r2SCAN+rVV10 predicts that I₄K₂Sr [I4̄2d] has a magnetic moment of 0.00 μB/atom.
r2SCAN+U gives FMnNa₂O₃Sc [P4/nmm] a magnetic moment of 0.00 μB/atom.
DFT (r2SCAN) predicts that AgCsPt [P6₃/mmc] has a magnetic moment of 0.00 μB/atom.
r2SCAN+rVV10 predicts that lutetium oxysulphate [I4̄2m] has a magnetic moment of 0.00 μB/atom.
r2SCAN+rVV10 gives AgCl₆Se₂ [P1̄] a magnetic moment of 0.00 μB/atom.
DFT (r2SCAN) gives TiCoH6 [R-3m] a magnetic moment of 0.12 μB/atom.
r2SCAN+rVV10 predicts that InLa₂Te₄ [I4̄2d] has a magnetic moment of 0.00 μB/atom.
DFT (r2SCAN) gives NiAs-type manganese bismuthide a magnetic moment of 1.98 μB/atom. Experimentally, it has a saturation moment per atom of 1.98 μB (0 K).